{"compound": "orthorhombic Ba4SeTe3", "space_group": "Pmmm", "method": "HSE06", "theoretical direct band gap [eV]": 2.361, "hole effective mass (harmonic mean over directions) [m_0]": 0.426}
{"compound": "MgOF", "space_group": "C2/m", "method": "PBE0-1/3", "theoretical band gap [eV]": 7.71}
{"compound": "tetragonal BCLa4Pd2Zn2", "space_group": "I4/mmm", "system": "+2.4% uniaxial strain along [100], other dimensions held", "method": "MS0", "theoretical band gap [eV]": 0.00}
{"compound": "tetragonal AgCuMgSnTe4", "space_group": "I-4", "method": "B3PW91", "theoretical direct band gap [eV]": 1.126}